We ran hybrid DFT (HSE06) on ordered K₀.₅Na₀.₅GaO₂ (space group I4̄) and found that its magnetic moment is 0.00 μ_B/atom.
We ran r²SCAN+rVV10 on Si₂O₇B₂ (space group Pnn2) and found that its atomic volume is 12.3 Å³ per atom.
When WAcO₄ (space group Cmcm) is calculated with DFT (r2SCAN), the atomic volume is 14.1 Å³ per atom.
When NiCo₃Mn₂Ta₂Sb₄ (space group C2) (face: (1 1 0)) is calculated with the study of a magnetic slab (r²SCAN), the increase in the most magnetic element's local moment at the surface is 0.02 Bohr magnetons.
We ran DFT (r2SCAN) on Hf₃Sc₂Sb₃ (space group Cmcm) and found that its atomic volume is 21.8 Å³ per atom.
We ran DFT (r2SCAN) on Ga7GeTcSi7O28 (space group P1) and found that its theoretical density is 4.38 g/cc, its energy relative to competing phases is 74 meV per atom and its cohesive energy Ec is 5.64 eV/atom.
When Ir6BeGa4Al (space group P4mm) is calculated with DFT (r2SCAN), the calculated bandgap energy is 0.00 eV.
We ran hybrid DFT (HSE06) on AuTlS₂ (space group Pnnm) and found that its calculated min. direct gap is 1.10 eV, its calculated electronic band gap Eg with SOC included is 0.75 eV, its theoretical density is 7.10 g/cc and its energy relative to competing phases is 48 meV per atom.
We ran DFT (LDA) on Ir₄Hf₃Si₄ (space group Immm) and found that its theoretical density is 14.17 g/cc, its energy relative to competing phases is 68 meV per atom and its electronic density of states at the Fermi level N(EF) is 0.44 per eV per atom.
When beta-As2Te3 (space group R-3m) is calculated with r²SCAN+D4, the theoretical density is 6.20 g/cc and the energy relative to competing phases is 19 meV per atom. Experimentally, As2Te3 (monoclinic, C2/m) has a density of 6.25 g/cm³.
When bismuth iron garnet (BIG) is calculated with r²SCAN+rVV10, with faces that a learned potential relaxed and DFT didn't, the nanoparticle formation energy ΔEf at a size of 5 nm, using slab models relaxed only with a machine-learned interatomic potential is -1.472 eV/atom.
When BSF (space group P3̄m1) is calculated with optB86b-vdW, the atomic volume is 13.9 Å³ per atom.
We ran hybrid DFT (HSE06) on RuAlSi₁₄N₃₂ (space group P1) and found that its calculated bandgap energy is 0.90 eV.
We ran r²SCAN with the RPA's correction on Va_Si⁰ in NiCo₃Si₄ (space group R3) and found that its RPA-corrected vacancy formation energy of the most electronegative element is 0.43 eV.
We ran DFT (r2SCAN) on RhY₆Se₅ (space group C2/m) and found that its theoretical density is 5.85 g/cc, its energy relative to competing phases is -34 meV per atom, its cohesive energy Ec is 5.42 eV/atom and its electronic density of states at the Fermi level N(EF) is 0.57 per eV per atom.
We ran DFT (r2SCAN) on NbZr₆GdO₁₆ (space group P1) and found that its ΔHf is -3.62 eV/atom.